Simulation summary

| Compound | Case | Functional | Remark | Bader charge of the reacting Al atom at the transition state [e] | Bader charge of the reacting O atom at the transition state [e] | Bader charge of the reacting Mo atom at the transition state [e] | Bader charge of the reacting F atom at the transition state [e] |
|---|---|---|---|---|---|---|---|
| amorphous Al2O3 with 7.2 F per nm² | reaction MoF6 → MoF5* + F*, 1.11 nm² cell | r2SCAN+rVV10 | one patch of a glass that a learned potential made; the slab has a lower form | 2.61 | -1.17 | 3.14 | -0.86 |